Computed values

r2SCAN+SOC predicts that the AgAlY (10-10) surface (space group P-62m, no. 189) (12.4 Å thin film) has a density of states within about 0.2 eV of the Fermi level of 0.668 states/eV per atom. DFT-PBEsol predicts that Li2SiZn (space group P63/mmc, no. 194) has a density of states within about 0.2 eV of the Fermi level of 0.088 states/eV per atom.